tetragonal Ga3NiSr (I4mm) was studied in DFT (r2SCAN), where its bulk modulus equals 72 GPa.

Within DFT (r2SCAN), BaGdFe3B3F (P4/nmm) is found to have a mean surface energy of the equilibrium shape of 1.23 J/m² and an elongation of the equilibrium shape of 1.

a (100)-oriented cubic Hg4Rh surface (Im-3m) was studied in r²SCAN+rVV10, where its work function equals 3.87 eV.

Within r²SCAN+rVV10, rhombohedral CrAuS2 (R-3m) is found to have a net magnetic moment of 0.00 μB per atom.

monoclinic NbCuF8 (P2_1/c) was studied in r²SCAN+rVV10, where its density equals 3.82 g/cm³, its energy above competing phases equals 26 meV/atom and its cohesive energy equals 4.47 eV/atom.

Within DFT (r2SCAN), the (113) surface of TiGeSb (P4/nmm) is found to have a work function of 4.59 eV.

Within DFT (r2SCAN), CoAlGe (Pnma) is found to have a net magnetic moment of 0.00 μB per atom.

Within r²SCAN+rVV10, a (001)-oriented monoclinic CsC8Te surface (C2/m) is found to have a surface energy of 0.10 J/m².

Within hybrid DFT (HSE06), Zn8(SeO5)(SeO4)7 (P1) is found to have a calculated least direct gap of 3.98 eV, a calculated band gap with spin-orbit coupling of 3.98 eV, a density of 3.24 g/cm³ and an energy above competing phases of 43 meV/atom.

Within DFT (r2SCAN), tetragonal AlGaYbSe2S2 (P4) is found to have a shear modulus of 23 GPa and a Young's modulus of 59 GPa.

a (100)-oriented monoclinic SnGe9 surface (P2/c) was studied in r²SCAN+rVV10, where its surface energy equals 1.12 J/m².

Within hybrid DFT (HSE06), rhombohedral MgGe4Te2 (R-3m) is found to have a calculated band gap of 0.00 eV.

a (001)-oriented triclinic MoTaSb3S4 surface (P-1) was studied in r²SCAN+D4, where its surface energy equals 0.13 J/m².

Within hybrid DFT (HSE06), triclinic Sn3HgMg2I12 (P-1) is found to have a formation energy of -0.72 eV per atom.

hexagonal ZnSe was studied in r²SCAN+rVV10, where its density equals 5.34 g/cm³, its energy above competing phases equals -490 meV/atom and its cohesive energy equals 3.02 eV/atom. In the lab, ZnSe (P63mc) shows a density of 5.26 g/cm³ (wurtzite, 300 K). In the lab, ZnSe (F-43m) shows a cohesive energy of 125 kcal/mol.

monoclinic Sr4Ce4O13 (Pm) was studied in DFT (r2SCAN), where its volume equals 15.5 Å³ per atom.

CaLaPt4 (F-43m) (face: (1 0 0)) was studied in r²SCAN, with faces that a learned potential relaxed and DFT didn't, where its formation energy of a 5 nm particle, from slabs that a learned potential relaxed and DFT didn't equals -0.848 eV per atom.

tetragonal Ra3Ge4Se (I4/mcm) was studied in DFT (r2SCAN), where its formation energy equals -0.99 eV per atom.

Within DFT (r2SCAN), monoclinic NiMg4O5 (C2/c) is found to have a volume of 9.5 Å³ per atom.

Within DFT (r2SCAN), TiVZnC (P63mc) is found to have a formation energy of -0.51 eV per atom.

Within DFT (r2SCAN), trigonal Zr4Y2C3N3 (P-3m1) is found to have a net magnetic moment of 0.00 μB per atom.

tetragonal Mg8Th6Na2RbP8N6H (I4/mmm) was studied in r²SCAN+rVV10, where its bulk modulus equals 66 GPa.

CsAg2VSe4 (Ama2) was studied in a fit to the RPA's screening (on r²SCAN's bands), where its inverse range of the screening equals 1.19 Å⁻¹.

Within DFT (r2SCAN), a (100)-oriented monoclinic Al2Ni10Y5 surface (Cm) (no spin) is found to have a surface energy of 1.63 J/m².